Q: What does r²SCAN+U, with independent particles give for tetragonal CuCr<sub>2</sub>O<sub>4</sub> (I4<sub>1</sub>/amd) (gap: own, wavelength: 242, period: 125, width: 38, height: 188)?
A: The n (film, λ = 242 nm) is 2.66 and the extinction coefficient κ of the film at a wavelength of 242 nm is 0.60.